With DFT-PBEsol, we obtain for AlIn2P2Sb in P3m1 a bulk modulus B of 59 GPa.
Calculations on half-Heusler TiRhSb in F-43m with PET-OMAD-S (machine-learned potential) yield a bulk modulus B of 135 GPa.
Calculations on matlockite PbFCl with DFT-PBEsol yield a bulk modulus B of 58 GPa.
Calculations on the Ir-Pt-Ni-Al compound IrPtNiAl3 in P4mm with DFT-r2SCAN yield a bulk modulus B of 209 GPa.
With PET-OMAD-S (machine-learned potential), we obtain for ordered CdTe0.5Se0.5 in P-4m2 a bulk modulus B of 45 GPa.
Calculations on rock-salt ZrC in Fm-3m with DFT-PBEsol yield a bulk modulus B of 237 GPa. When it is measured, the bulk modulus is 223 GPa (cubic, polycrystal, 293 K).
With DFT-PBEsol, we obtain for ordered In0.25Al0.75As in R3m a bulk modulus B of 67 GPa.
With PET-OMAD-S (machine-learned potential), we obtain for anti-CdI2-type Ta2C (at 6 GPa) a bulk modulus B of 259 GPa.